Computed values

V_O–F complex near the a-Al₂O₃/a-InGaZnO₄ interface (at a depth of 0.2 Å in amorphous InGaZnO₄ from interface 1) was studied in DFT-r2SCAN (remark: one site in one model; a lower structure may be missing; not checked against measurements), where its binding energy (positive if bound) relative to interstitial F 6.3 Å into the amorphous InGaZnO₄, Fermi level at the VBM of amorphous InGaZnO₄ equals 1.65 eV.